Computed values

Task: estimate the PBEsol ΔSCF on r²SCAN+rVV10 geometries result for a surface Ta atom (bonded to H and 4 N, and to Si of the adsorbate; 0.5 Å below the adsorbate-free surface's top heavy atom; one of 2 alike) beside reacted SiH3 (split into SiH (on N and Ta) and 2 × H (on Ta)) on uncovered, distorted (100) face of TaN in its cubic phase (surface coverage 0.65 nm⁻²) (remark: its lab check passed, but had no case like this; the thin slab distorts; the surface is metastable, as it has a lower form; the slab is probably too thin, so it may be 0.4 eV off; its calibration, in a metal, may not carry over; other products may be lower).
Answer: core-level Ta 4f7/2 binding energy (from the Fermi level, calibrated to one measured line) 22.91 eV